Calculated properties

When the neutral point defect V_N in Ti4BeN2 (Cmcm) is calculated with r2SCAN meta-GGA, the change of the net moment by a vacancy is 0.00 μB.
We ran r2SCAN meta-GGA on a neutral S vacancy in NaZr2S4 (R-3m) and found that its change of the net moment by a vacancy is 0.00 μB.
We ran r2SCAN meta-GGA on the neutral point defect V_Si in titanium silicon carbide MAX phase and found that its change of the net moment by a vacancy is 0.00 μB.
We ran r²SCAN+rVV10 on the neutral point defect V_Pd in K2Pd3S4 (Fddd) and found that its change of the net moment by a vacancy is 0.00 μB.
When a neutral C vacancy in TaNb4C4 (I4/m) is calculated with r2SCAN meta-GGA, the change of the net moment by a vacancy is 0.00 μB.
We ran r²SCAN+rVV10 on a neutral Se vacancy in CdZn4Se5 (I-4m2) and found that its change of the net moment by a vacancy is 0.00 μB.
We ran r2SCAN meta-GGA on the neutral point defect V_O in K4Na2Si6O15 (C2/c) and found that its change of the net moment by a vacancy is 0.00 μB.
When the neutral point defect V_Se in Pb4Bi2Se7 (R-3m) is calculated with r²SCAN+rVV10, the change of the net moment by a vacancy is 0.00 μB.
When the neutral point defect V_O in Ca4Nb2O9 (P21/c) is calculated with HSE06 hybrid DFT, the change of the net moment by a vacancy is 0.00 μB.
We ran r2SCAN meta-GGA on the neutral point defect V_O in calcium metaniobate (CaNb2O6) (C2/m) and found that its change of the net moment by a vacancy is 0.00 μB.
When the neutral point defect V_Ga in Gd3GaO6 (Cmc21) is calculated with r2SCAN meta-GGA, the change of the net moment by a vacancy is 1 μB.
When the neutral point defect V_Te in PbTb4Te3 (Pm-3m) is calculated with r²SCAN+rVV10 (remark: 4f moments left out), the change of the net moment by a vacancy is 0.00 μB.
We ran r2SCAN meta-GGA on a neutral N vacancy in La2Fe2Ge2N (C2/m) and found that its change of the net moment by a vacancy is 0.00 μB.
We ran r²SCAN+rVV10 on the neutral point defect V_Te in DyBiTe (P4/nmm) (remark: 4f moments left out) and found that its change of the net moment by a vacancy is 0.00 μB.
When the neutral point defect V_N in Zr2PbN (P63/mmc) is calculated with r2SCAN meta-GGA, the change of the net moment by a vacancy is 0.00 μB.
When the neutral point defect V_Ca in Ca3Pt2Ga2 (Pbcm) is calculated with r2SCAN meta-GGA, the change of the net moment by a vacancy is 0.00 μB.